Sr2GeVO6 (space group I4/mmm) was studied in r2SCANh, where its volume equals 11 Å³/atom.
Within r2SCAN+rVV10, Na2SrTeI2 (space group P4/nmm) is found to have a formation energy of -1.6 eV/atom.
Be(B) in SrB5C2N2H3 (space group Cm) was studied in derived from HSE06, and from the study of a defect (r2SCAN, against HSE06's band edges), where its distance of the dopant's acceptor level from the nearer band edge equals 1.15 eV.
Within DFT-r2SCAN, the (101) surface of Ca3Lu4O9 (space group C2/m) (remark: may be polar) is found to have a surface energy of 1.5 J/m2.
Within BEEF-vdW, on RPBE's structures, KIrGe (0 0 1) (space group P4/nmm) (slab: large) (remark: relaxed again to a c axis 28% longer than its try's) is found to have an adsorption energy of CO by BEEF-vdW of -0.37 eV.
IrPt4Cu9Ga2 (space group P4/mmm) was studied in r2SCAN+rVV10, where its shear modulus equals 58 GPa and its Young's modulus equals 158 GPa.
Within DFT-r2SCAN, CsPrS2 (space group P63/mmc) (temperature: 300, carriers: electrons, doping: 19) is found to have a polar phonon's effective energy of 31 meV and a longitudinal modulus, as AMSET was given it of 72 GPa.
Ti7C5As4 (space group R-3m) was studied in DFT-r2SCAN, where its magnetic moment equals 0.0 μB/atom.
Within DFT-r2SCAN, YHf2Re6 (space group P6_3/mmc) is found to have a formation energy of -0.4 eV/atom.
Within DFT-r2SCAN, CaNb2O4 (space group Cmm2) is found to have a density of 5.47 g/cm³, an energy above competing phases of -78 meV/atom and a cohesive energy of 6.68 eV/atom.
TaS2Cl2 (space group Fddd) was studied in DFT-r2SCAN, where its bulk modulus equals 34 GPa.
Within DFT-r2SCAN, Cs2HfTe3 (space group Cmcm) is found to have a volume of 46 Å³/atom.
Experiment gives FeAl2O4 (hercynite, Fd-3m) a density of 4.258 g/cm³ (298 K, X-ray cell volume). iron aluminate (space group Pm) was studied in r2SCAN+U, where its density equals 4.26 g/cm³ and its energy above competing phases equals 25 meV/atom.
Within DFT-r2SCAN, Si5O4N4 (space group Pca21) is found to have a shear modulus of 89 GPa and a Young's modulus of 222 GPa.
Ra5Hf12N18 (space group P-31m) was studied in DFT-r2SCAN, where its density equals 11.19 g/cm³, its energy above competing phases equals 82 meV/atom, its cohesive energy equals 6.42 eV/atom and its states at Fermi level equals 0.12 per eV per atom.
BeAl2SiO6 (space group Pnma) was studied in r2SCAN+rVV10, where its bulk modulus equals 256 GPa.
Within r2SCAN+D4, the (0001) surface of YNHCl (space group R-3m) is found to have an ionization potential of 7.1 eV.
Within DFT-r2SCAN, VMo (space group Pm-3m) is found to have a volume of 14 Å³/atom.
Within DFT-r2SCAN, Y6Ni23 (10-11) (space group P3m1) is found to have a surface energy of 1.9 J/m2.
A neutral Pt vacancy in Pt3In2 (space group Pnma) (Pt-rich) was studied in DFT-r2SCAN, where its formation energy equals 0.3 eV.
Within DFT-HSE06, Sr2MgCl6 (space group P-3) is found to have a calculated least direct gap of 6.51 eV.
Ru5Os3PdPt (space group R3m) was studied in HSE06+D3, where its formation energy equals 0.0 eV/atom.
Within r2SCAN+rVV10, K2PbTi2O6 (space group I4/mmm) is found to have a shear modulus of 39 GPa and a Young's modulus of 103 GPa.
WMo2Ni3Pd3 (space group Pmmn) was studied in DFT-r2SCAN, where its volume equals 14 Å³/atom.
Within r2SCAN+rVV10, Ca3AlAs3 (space group Pnma) is found to have a volume of 24 Å³/atom.
SrMgSn2O6 (space group P4_2/nmc) was studied in DFT-r2SCAN, where its magnetic moment equals 0.0 μB/atom.
CsCuSnS3 (space group P-4m2) was studied in r2SCAN+rVV10, where its formation energy equals -0.8 eV/atom.
CuSn4S8 (2 1 1) (space group F-43m) was studied in DFT-r2SCAN, where its surface energy equals 0.2 J/m2.
Within r2SCAN+rVV10, ordered ZnBe2Se0.5S2.5 (space group P1) is found to have a shear modulus of 54 GPa and a Young's modulus of 134 GPa.
cadmium chloride (space group P-3m1) was studied in DFT-r2SCAN, where its electronic permittivity by r2SCAN equals 3.32.
Ni7Pd3Au2 (0 0 1) (space group P-1) was studied in DFT-r2SCAN, where its work function equals 5.0 eV.
Within RPBE against the same mixture relaxed again, Ta6W5Sn2 (space group P4/mmm) (compare: mixture) is found to have an energy in RPBE above the mixture of its competing phases of 35 meV per atom.